First-principles data

| Crystal | Case | Theory | Remark | ¹⁷O C_Q [MHz] |
|---|---|---|---|---|
| amorphous InGaZnO4 with a low mass density of 5.53 g cm⁻³ | O atom (bonded to 3 In and 1 Zn; 3.61 Å from the defect) at interstitial H (charge -1; as a hydroxyl; nearest metals Zn at 2.4 Å, Ga at 2.5 Å, In at 2.5 Å, In at 2.8 Å and Ga at 3.2 Å) | LAK on r²SCAN geometries | such values missed their lab check; a learned potential made the glass; metals trap two of the electrons, and in HSE06 such forms are almost never as stable as charge +1; includes a lasting rearrangement of the glass | 1.82 |
| amorphous 10:1:1 indium-gallium-zinc oxide | O atom (bonded to 3 In and 1 Zn; 2.68 Å from the defect) at interstitial H (charge -1; as a hydroxyl; nearest metals In at 2.5 Å, In at 2.8 Å, In at 2.8 Å, Ga at 2.8 Å and Zn at 2.9 Å) | LAK on r²SCAN geometries | such values missed their lab check; a learned potential made the glass; it may ionize in a larger cell; metals trap two of the electrons, and in HSE06 such forms are almost never as stable as charge +1; includes a lasting rearrangement of the glass | 2.05 |